DFT results

Q: What does r2SCAN+U+rVV10 give for WV$_{2}$O$_{7}$ [P2$_{1}$/c]?
A: The density is 6.14 g/cm³ and the energy above competing phases is 38 meV/atom.
In the lab, WV2O7 (monoclinic, C2) shows a density of 5.41 g/cm³ (directly measured, not X-ray).

Q: What does r2SCAN meta-GGA give for AgNOF$_{4}$ [P2$_{1}$/m]?
A: The density is 3.63 g/cm³, the energy above competing phases is 25 meV/atom and the cohesive energy is 2.88 eV/atom.

Task: estimate the r2SCAN+rVV10 result for ZrMnP2S [Pbcm] (no spin).
Answer: density 5.34 g/cm³, cohesive energy 4.66 eV/atom and states at Fermi level 0.519 per eV per atom

Task: estimate the r2SCAN+rVV10 result for Fe$_{2}$CaS$_{4}$ [P$\bar{3}$m1].
Answer: density 3.04 g/cm³ and cohesive energy 4.42 eV/atom

Task: estimate the r2SCAN+rVV10 result for SnGe2O5 [P-3].
Answer: density 5.73 g/cm³, energy above competing phases 53 meV/atom and cohesive energy 4.98 eV/atom

Q: What does r2SCAN meta-GGA give for MoSc$_{2}$N$_{4}$ [Cmcm]?
A: The density is 4.87 g/cm³, the energy above competing phases is 300 meV/atom, the cohesive energy is 5.84 eV/atom and the states at Fermi level is 0.39 per eV per atom.

Q: What does r2SCAN meta-GGA give for CuCo$_{4}$C$_{4}$ [P$\bar{3}$m1]?
A: The density is 5.84 g/cm³, the energy above competing phases is 193 meV/atom, the cohesive energy is 5.72 eV/atom and the states at Fermi level is 0.26 per eV per atom.

Q: What does r2SCAN+rVV10 give for CoIr2S5 [P21/m] (no spin)?
A: The density is 7.86 g/cm³, the cohesive energy is 4.90 eV/atom and the states at Fermi level is 0.464 per eV per atom.